First-principles data

Calculations on the band of the skeletal bend at CH bonded to two C and Ru (mixed with the antisymmetric Ru-C stretch of CH bonded to two C and Ru; the lower in wavenumber of 2 such; 2 modes per cell) at the reacting site after the step O-H* + RuCp2 → O-Ru(C5H5)* + CpH on α-cristobalite SiO2(101) surface with 4.9 single silanol groups per nm² (A_cell = 1.6 nm²) with r²SCAN+rVV10 (remark: such values missed their lab check in r2SCAN+rVV10; the product may have lower forms) yield a position of the band's lowest-lying mode in the harmonic approximation of 577 1/cm and a max. harmonic freq. in the band of 587 1/cm.
Calculations on the band of the antisymmetric C-H stretch of CH3 bonded to Si (6 modes per cell) at the reacting site after the step N-H* + SiMe3Cl → N-SiMe3* + HCl on β-Si3N4(0001) surface terminated with 6.0 NH2 and 6.0 NH per nm² (A_cell = 1.5 nm²) with r²SCAN+rVV10 (remark: such values missed their lab check in r2SCAN+rVV10; the product may have lower forms) yield a position of the band's lowest-lying mode in the harmonic approximation of 3082 1/cm and a max. harmonic freq. in the band of 3098 1/cm.